Computed values

We ran r²SCAN ΔSCF on r²SCAN+rVV10 geometries on a C atom (bonded to 3 H and Si; C-Si 1.85 Å) of intact adsorbed SiMe3(NMe2) on SiO2 (amorphous, dried, strained and exposed Si, free OH: 1.4/nm²) (adsorption density 0.69 nm⁻²) (remark: its lab check passed, but had no case like this; one small patch, and a learned potential made the glass; the surface is metastable, as it has a lower form) and found that its C 1s BE (vs. E_vac of the adsorbate-free surface, one-point calibration to experiment) is 289.83 eV.